Calculated properties

compound & symmetry & functional & compression modulus [GPa] \\
\hline
AgIn3P2Te2 & P-4m2 & r2SCAN+rVV10 & 56 \\
CsLiHfTe3 & Cmcm & r2SCAN+rVV10 & 27 \\
O21 Y10 & P-1 & r2SCAN+rVV10 & 158 \\
C1 O2 Ti6 & P-31m & r2SCAN meta-GGA & 196 \\
Cs8PdI6 & I4/mmm & r2SCAN+rVV10 & 12 \\
Ba15 Eu1 Ni16 O32 & Pm & r2SCAN+U & 75 \\
La3MgGa3Ge2O14 & P321 & r2SCAN meta-GGA & 121 \\
Ca5 Pd2 & C2/c & r2SCAN meta-GGA & 32 \\
Mg4NiO5 & Fdd2 & r2SCAN meta-GGA & 160 \\
NdAlO3 & R-3c & r2SCAN meta-GGA & 209 \\
Be7 Hg1 Po8 & C2 & r2SCAN meta-GGA & 48 \\
Al1 B5 Cr4 & Cmcm & r2SCAN meta-GGA & 220 \\
Ni3 S2 Se4 & Pnnm & r2SCAN meta-GGA & 81 \\
Au2AlGe3As & Pmma & r2SCAN meta-GGA & 81 \\
Gd1 N1 & Fm-3m & r2SCAN meta-GGA & 159 \\
Al5 Ge1 Na1 & P4/nmm & r2SCAN+rVV10 & 62 \\